Computed values

- Tc2TaO9 (P-3m1, no. 164): r²SCAN max. atomic moment 0.68 μB, Js 0.00 T, abs(P(EF)) 0.00 %, FM stabilisation energy against the most favourable competing order -64 meV per magnetic atom
- Ir2Ni2S5 (P6_3/mmc, no. 194): r²SCAN+rVV10 net magnetization 0.00 μ_B/atom
- IrO7N2 (P4_2/mnm, no. 136): r²SCAN+rVV10 density 3.88 g cm⁻³, E_compound − E_competing phases 317 meV per atom, cohesive energy of the solid 3.84 eV per atom, density of states at the Fermi level 0.19 per eV per atom
- SnBiLuO6 (P2/c, no. 13): r²SCAN+rVV10 heat of formation -2.16 eV per atom
- CuCoCr2Te6 (P-62m): r²SCAN+rVV10 heat of formation -0.15 eV per atom
- CuMn2Ti3O (Fd-3m, no. 227), double counting: fixed, bands: pbesol, kelvin: 600: PBEsol+DMFT at 600 K with a fixed double counting percentage of magnetic-ion-derived states at the poorer edge of the DMFT gap Eg, reported as 0 if Eg is zero or set by a wide band 0.00 %
- Hf2GeO2 (P-1, no. 2): r²SCAN density 9.60 g cm⁻³, E_compound − E_competing phases 50 meV per atom, cohesive energy of the solid 6.96 eV per atom, density of states at the Fermi level 0.07 per eV per atom
- NiLu2O4 (Pnma, no. 62): r²SCAN+U (remark: the magnetic order is undecided) net magnetization 0.00 μ_B/atom
- Sc3AsO6 (P-1): r²SCAN+rVV10 mean atomic volume 13.5 Å^3/atom
- HfCrO5 (Pnma, no. 62): r²SCAN+rVV10 density 5.25 g cm⁻³, E_compound − E_competing phases 70 meV per atom, cohesive energy of the solid 6.08 eV per atom
- Ru2BaO5 (R3m, no. 160): r²SCAN heat of formation -1.67 eV per atom
- Y2Sr2O5 (P2_1/m, no. 11): r²SCAN density 5.20 g cm⁻³, cohesive energy of the solid 6.33 eV per atom
- MgNb2O4 (P-31m): r²SCAN mean atomic volume 11.2 Å^3/atom
- WZnSiN4 (I2_12_12_1, no. 24): r²SCAN net magnetization 0.00 μ_B/atom
- Co2Ca3O5 (P-3m1, no. 164): r²SCAN+U heat of formation -2.38 eV per atom
- BaPoO3 (R3c, no. 161): r²SCAN density 7.49 g cm⁻³, cohesive energy of the solid 4.52 eV per atom
- Cr2Se2IBr (P3m1): r²SCAN+rVV10 (remark: the magnetic order is undecided) net magnetization 1.00 μ_B/atom
- CuAgSb2Te2S2 (Cmc2_1, no. 36): vdW-DF3-opt2 computed band gap 0.00 eV
- MoGe2P6 (P-1, no. 2): r²SCAN+rVV10 heat of formation -0.09 eV per atom
- Co2Fe3Y (P6/mmm, no. 191): r²SCAN max. atomic moment 2.84 μB, Js 1.45 T, abs(P(EF)) 54 %, FM stabilisation energy against the most favourable competing order 167 meV per magnetic atom
- V3Co3Ni2B9N9Cl16 (P3m1, no. 156): r²SCAN+rVV10 density 2.96 g cm⁻³, cohesive energy of the solid 5.16 eV per atom
- lithium superoxide (LiO2) (Pbca, no. 61), (001) facet: r²SCAN workfunction 4.94 eV
- FeMnGe2 (C2/m, no. 12): r²SCAN computed band gap 0.00 eV
- CrPoI (P-3m1, no. 164): r²SCAN+rVV10 mean atomic volume 30.5 Å^3/atom